Calculated properties

When an O atom (bonded to 2 Ga and 1 Zn; 2.24 Å from the defect) at interstitial H (charge +1; as a hydroxyl; nearest metals Ga at 2.3 Å, Zn at 2.3 Å, Ga at 2.6 Å, Ga at 2.7 Å and Ga at 2.8 Å) in gallium zinc oxide (amorphous, 5 Ga per 1 Zn) is calculated with r²SCAN (remark: not checked against measurements; a learned potential made the glass; includes a lasting rearrangement of the glass; without the cell's charged background, about 0.2 eV higher per unit of positive charge; with the core hole its sign may differ), the initial-state O 1s core-level shift (CLS) from the mean O binding energy in the defect-free film is -0.32 eV and the initial-state ΔBE(O 1s) vs. the same atom without the defect is -0.09 eV.
We ran r²SCAN on an O atom (of a hydroxyl; neighbours Zn at 1.91 Å (which has 5 O), In at 2.15 Å (6 O), In at 2.59 Å (6 O); H at 0.999 Å; 1.0 Å from the defect) at interstitial H (charge -1; as a hydroxyl; nearest metals Zn at 2.3 Å, In at 2.4 Å, In at 2.5 Å, In at 3.0 Å and In at 3.2 Å) in amorphous In-Ga-Zn oxide (In:Ga:Zn = 3:1:1) (remark: not checked against measurements; a learned potential made the glass; it may ionize in a larger cell; metals trap two of the electrons, and in HSE06 such forms are almost never as stable as charge +1; without the cell's charged background, about 0.2 eV higher per unit of positive charge; with the core hole its sign may differ) and found that its initial-state O 1s core-level shift (CLS) from the mean O binding energy in the defect-free film is 0.09 eV and its initial-state ΔBE(O 1s) vs. the same atom without the defect is -0.32 eV.
We ran r²SCAN on an O atom (bonded to 3 Ga; 3.88 Å from the defect) at interstitial H (charge +1; as a hydroxyl; nearest metals Zn at 2.4 Å, Ga at 2.5 Å, Ga at 2.8 Å, Ga at 2.8 Å and Ga at 2.9 Å) in gallium zinc oxide (amorphous, 2 Ga per 1 Zn) (remark: not checked against measurements; a learned potential made the glass; includes a lasting rearrangement of the glass; without the cell's charged background, about 0.2 eV higher per unit of positive charge; with the core hole its sign may differ) and found that its initial-state O 1s core-level shift (CLS) from the mean O binding energy in the defect-free film is 0.49 eV and its initial-state ΔBE(O 1s) vs. the same atom without the defect is 0.22 eV.
When an O atom (bonded to 2 In and 1 Ga; 2.71 Å from the defect) at an O vacancy with one H 3.4 Å away (charge -1; as H on metal; the missing O was bonded to 3 In and 1 Ga; the metals nearest to the vacant site are In at 1.5 Å, In at 2.0 Å, Ga at 2.2 Å, In at 3.3 Å and Ga at 3.6 Å) in indium gallium oxide (amorphous, 1 In per 1 Ga) is calculated with r²SCAN (remark: not checked against measurements; a learned potential made the glass; metals trap two of the electrons, and in HSE06 such forms are almost never as stable as charge +1; without the cell's charged background, about 0.2 eV higher per unit of positive charge; with the core hole its sign may differ), the initial-state O 1s core-level shift (CLS) from the mean O binding energy in the defect-free film is -0.15 eV and the initial-state ΔBE(O 1s) vs. the same atom without the defect is -0.29 eV.
We ran r²SCAN on an O atom (bonded to 3 In and 1 Ga; 3.09 Å from the defect) at an O vacancy with one H 3.6 Å away (charge -1; as H on metal; the missing O was bonded to 3 In and 1 Ga; the metals nearest to the vacant site are Ga at 1.3 Å, In at 1.7 Å, In at 2.6 Å, In at 2.6 Å and In at 3.7 Å) in indium gallium oxide (amorphous, 3 In per 1 Ga) (remark: not checked against measurements; a learned potential made the glass; metals trap two of the electrons, and in HSE06 such forms are almost never as stable as charge +1; without the cell's charged background, about 0.2 eV higher per unit of positive charge; with the core hole its sign may differ) and found that its initial-state O 1s core-level shift (CLS) from the mean O binding energy in the defect-free film is 0.60 eV and its initial-state ΔBE(O 1s) vs. the same atom without the defect is 0.06 eV.
We ran r²SCAN on an O atom (bonded to 2 In and 2 Zn; to 2 In and 3 Zn without the defect; 2.68 Å from the defect) at interstitial H (charge -1; as a hydroxyl; nearest metals Zn at 2.4 Å, Zn at 2.5 Å, In at 2.9 Å, Zn at 3.0 Å and In at 3.1 Å) in amorphous In-Zn oxide (In:Zn = 1:2) (remark: not checked against measurements; a learned potential made the glass; it may ionize in a larger cell; metals trap two of the electrons, and in HSE06 such forms are almost never as stable as charge +1; includes a lasting rearrangement of the glass; without the cell's charged background, about 0.2 eV higher per unit of positive charge; with the core hole its sign may differ) and found that its initial-state O 1s core-level shift (CLS) from the mean O binding energy in the defect-free film is -0.13 eV and its initial-state ΔBE(O 1s) vs. the same atom without the defect is -0.05 eV.
When an O atom (bonded to 2 Ga and 1 Zn; 3.76 Å from the defect) at interstitial H (charge -1; as a hydroxyl; nearest metals Ga at 2.5 Å, Zn at 2.7 Å, Ga at 2.8 Å, Zn at 2.9 Å and In at 2.9 Å) in amorphous InGaZnO_x (In/Ga/Zn molar ratio 1/3/6) is calculated with r²SCAN (remark: not checked against measurements; a learned potential made the glass; metals trap two of the electrons, and in HSE06 such forms are almost never as stable as charge +1; includes a lasting rearrangement of the glass; without the cell's charged background, about 0.2 eV higher per unit of positive charge; with the core hole its sign may differ), the initial-state O 1s core-level shift (CLS) from the mean O binding energy in the defect-free film is -0.06 eV and the initial-state ΔBE(O 1s) vs. the same atom without the defect is 0.06 eV.
When an O atom (bonded to 3 Ga; 3.85 Å from the defect) at interstitial H (charge +1; as a hydroxyl; nearest metals Ga at 2.5 Å, In at 2.6 Å, Ga at 2.6 Å, Ga at 2.7 Å and In at 2.8 Å) in indium gallium oxide (amorphous, 1 In per 5 Ga) is calculated with r²SCAN (remark: not checked against measurements; a learned potential made the glass; without the cell's charged background, about 0.2 eV higher per unit of positive charge; with the core hole its sign may differ), the initial-state O 1s core-level shift (CLS) from the mean O binding energy in the defect-free film is 0.91 eV and the initial-state ΔBE(O 1s) vs. the same atom without the defect is 0.15 eV.